a-InGaZnO<sub>4</sub> (cooling rate 270 K/ps), O atom (bonded to 1 In, 1 Ga and 1 Zn at 1.87 to 2.05 Å), undefected host, quenched structure no. 7 by r²SCAN with semicore states (remark: such values missed their lab check; a learned potential made the glass) -> NQCC C_Q for ¹⁷O 5.46 MHz
amorphous In-Ga-Zn oxide (In:Ga:Zn = 1:4:1), O atom (bonded to 1 In and 2 Ga; 3.29 Å from the defect) at an O vacancy holding one H (charge -1; as H on metal; the missing O was bonded to 1 In and 2 Ga; nearest metals Ga at 1.7 Å, In at 1.8 Å, Ga at 2.3 Å, Ga at 3.2 Å and Ga at 3.3 Å) by r2SCAN (remark: such values missed their lab check; a learned potential made the glass; metals trap two of the electrons, and in HSE06 such forms are almost never as stable as charge +1) -> NQCC C_Q for ¹⁷O 4.99 MHz, quadrupolar asymmetry 0.55
non-crystalline In–Ga–Zn oxide with [In]:[Ga]:[Zn] = 1:3:6, O atom (bonded to 1 Ga and 2 Zn; 2.50 Å from the defect) at an O vacancy holding one H (charge -1; as H on metal; the missing O was bonded to 1 In, 2 Ga and 1 Zn; nearest metals Ga at 1.7 Å, Ga at 1.7 Å, Zn at 1.9 Å, In at 2.6 Å and Ga at 3.2 Å) by LAK on r²SCAN geometries (remark: such values missed their lab check; a learned potential made the glass; metals trap two of the electrons, and in HSE06 such forms are almost never as stable as charge +1) -> NQCC C_Q for ¹⁷O 4.60 MHz
non-crystalline In–Ga–Zn oxide with [In]:[Ga]:[Zn] = 3:1:2, O atom (bonded to 3 In and 1 Zn; 2.74 Å from the defect) at an O vacancy (charge 0; the missing O was bonded to 3 In; nearest metals In at 1.3 Å, In at 1.9 Å, In at 2.6 Å, In at 3.6 Å and Zn at 3.8 Å) by HSE06 on r²SCAN geometries (remark: such values missed their lab check; a learned potential made the glass) -> NQCC C_Q for ¹⁷O -1.49 MHz
non-crystalline In–Ga–Zn oxide with [In]:[Ga]:[Zn] = 1:3:2, O atom (bonded to 2 Ga and 2 Zn at 1.82 to 2.41 Å), undefected host, quenched structure no. 2 by r²SCAN with semicore states (remark: such values missed their lab check; a learned potential made the glass) -> NQCC C_Q for ¹⁷O -3.94 MHz
non-crystalline In–Ga–Zn oxide with [In]:[Ga]:[Zn] = 1:1:2, O atom (bonded to 1 In, 1 Ga and 2 Zn at 1.95 to 2.27 Å), undefected host, quenched structure no. 1 by HSE06 on r²SCAN geometries (remark: such values missed their lab check; a learned potential made the glass) -> NQCC C_Q for ¹⁷O 2.43 MHz
non-crystalline In–Ga–Zn oxide with [In]:[Ga]:[Zn] = 2:2:1, O atom (bonded to 3 In and 1 Ga at 2.04 to 2.36 Å), undefected host, quenched structure no. 6 by r2SCAN (remark: such values missed their lab check; a learned potential made the glass) -> NQCC C_Q for ¹⁷O 2.88 MHz, quadrupolar asymmetry 0.60
non-crystalline In–Ga–Zn oxide with [In]:[Ga]:[Zn] = 4:2:3, O atom (bonded to 1 In, 2 Ga and 1 Zn; 3.00 Å from the defect) at an O vacancy (charge +2; the missing O was bonded to 1 In, 1 Ga and 1 Zn; nearest metals Zn at 2.0 Å, Ga at 2.5 Å, In at 2.5 Å, Zn at 3.2 Å and Ga at 3.6 Å) by LAK on r²SCAN geometries (remark: such values missed their lab check; a learned potential made the glass) -> NQCC C_Q for ¹⁷O -3.03 MHz